DFT results

When neutral Zr_Co in half-Heusler ZrCoBi (24-atom cell, from the pure elements) is calculated with DFT (PBE) (remark: doubtful), the defect formation enthalpy ΔHf is 5.21 eV.
When neutral Co_Al in CuCoAl₂ in P4/mmm (32-atom cell, from the pure elements) is calculated with DFT-LDA, the defect formation enthalpy ΔHf is 1.26 eV.
We ran r2SCAN meta-GGA on neutral Ga_Al (site 2 of 5) in GaAl₅As₆ in Cm (36-atom cell, from the pure elements) (remark: doubtful) and found that its defect formation enthalpy ΔHf is 0.38 eV.
When neutral V_Ti (site 1 of 3) in Ti₃MoSi₄ in Pmmm (under -1.5% of biaxial strain in the (010) plane (on the ordered crystal's own axes), 32-atom cell, from the pure elements) is calculated with optB86b-vdW (remark: doubtful: it includes the strain energy of another functional's geometry), the defect formation enthalpy ΔHf is 1.42 eV.
We ran PBEsol+D3 on neutral V_In (next to 1 As and 3 P) in In₃P₂As in P3m1 (24-atom cell, from the pure elements) (remark: doubtful: it includes the strain energy of another functional's geometry) and found that its defect formation enthalpy ΔHf is 3.84 eV.
We ran DFT-LDA on neutral V_Sn in HfSnO₄ in Cmmm (24-atom cell, from the pure elements) and found that its defect formation enthalpy ΔHf is 12.31 eV.
When a neutral Ga vacancy (site 2 of 2) in GaAl2N3 in Cm (36-atom cell, from the pure elements) is calculated with DFT (PBE), the defect formation enthalpy ΔHf is 7.04 eV.
When neutral V_Sn in SnGeO₄ in Pmn2₁ (24-atom cell, from the pure elements) is calculated with MACE-MPA-0+D3(BJ) (machine-learned potential), the defect formation enthalpy ΔHf is 11.31 eV.
When neutral Si_Ge (next to 3 Si and 1 Sn) in SnSi₂Ge₃ in P3m1 (24-atom cell, from the pure elements) is calculated with PET-OMAD-S (machine-learned potential), the defect formation enthalpy ΔHf is 0.11 eV.
We ran PET-OMat-S (machine-learned potential) on a neutral Sc vacancy (site 1 of 3) in Sc5InN6 in P2/m (24-atom cell, from the pure elements) and found that its defect formation enthalpy ΔHf is 9.14 eV.
We ran r²SCAN+D3(BJ) on neutral V_Sn (site 3 of 3) in CdSn₅O₆ in Pmm2 (24-atom cell, from the pure elements) and found that its defect formation enthalpy ΔHf is 2.53 eV.
When neutral Sb_P in AlInGaPSb₂ in P2₁ (24-atom cell, from the pure elements) is calculated with r2SCAN meta-GGA, the defect formation enthalpy ΔHf is 0.51 eV.
We ran DFT (PBE) on neutral V_La in orthorhombic LaTaO₄ (24-atom cell, from the pure elements) (remark: doubtful: it includes the strain energy of another functional's geometry) and found that its defect formation enthalpy ΔHf is 11.87 eV.
When neutral V_Te in a sheet of MoTe₂ (36-atom cell, Te-rich) is calculated with r2SCAN meta-GGA (remark: doubtful: it includes the strain energy of another functional's geometry), the defect formation enthalpy ΔHf is 2.54 eV.
When neutral V_O (4-fold site) in M-type LuTaO₄ in C2/c (24-atom cell, from the pure elements) is calculated with DFT (PBE), the defect formation enthalpy ΔHf is 5.92 eV.
We ran DFT-LDA on neutral Se_S in HfSSe in P3m1 (under +1.5% of biaxial strain in the (0001) plane, 27-atom cell, from the pure elements) (remark: doubtful: it includes the strain energy of another functional's geometry) and found that its defect formation enthalpy ΔHf is 0.51 eV.
We ran DFT (PBE) on neutral V_Zn (site 5 of 5) in Zn₅SSe₄ in Cm (30-atom cell, from the pure elements) and found that its defect formation enthalpy ΔHf is 3.15 eV.
We ran DFT (PBE) on a neutral O vacancy (next to 1 Ge and 2 Si) in SnGeSi2O8 in Cmm2 (24-atom cell, from the pure elements) (remark: doubtful: it includes the strain energy of another functional's geometry) and found that its defect formation enthalpy ΔHf is 4.17 eV.
When neutral V_Ga in GaSc₃O₆ in R3̄ (40-atom cell, from the pure elements) is calculated with PET-OMat-S+D3(BJ) (machine-learned potential), the defect formation enthalpy ΔHf is 9.70 eV.
When a neutral Bi vacancy in In2SbBi in R3m (under +0.8% of biaxial strain in the (0001) plane ({111} on the underlying cubic axes), 28-atom cell, from the pure elements) is calculated with DFT (PBEsol), the defect formation enthalpy ΔHf is 1.83 eV.
We ran PET-OMat-S (machine-learned potential) on neutral V_Mg (6-fold site) in Li₂Mg₃As₂S in P4/mmm (32-atom cell, from the pure elements) and found that its defect formation enthalpy ΔHf is 2.08 eV.
We ran RPBE on neutral Mg_In in MgCdIn₄O₈ in F4̄3m (28-atom cell, from the pure elements) (remark: doubtful: it includes the strain energy of another functional's geometry) and found that its defect formation enthalpy ΔHf is -0.79 eV.
When neutral V_O (next to 2 Hf and 2 Ti) in HfTiO₄ in Pc (24-atom cell, from the pure elements) is calculated with MACE-MPA-0 (machine-learned potential) (remark: doubtful: a label or description may not fit the structure that was computed), the defect formation enthalpy ΔHf is 5.53 eV.
When neutral V_N (next to 1 Al) in In₂AlN₃ in Imm2 (30-atom cell, from the pure elements) is calculated with DFT-LDA (remark: doubtful: it includes the strain energy of another functional's geometry), the defect formation enthalpy ΔHf is 3.07 eV.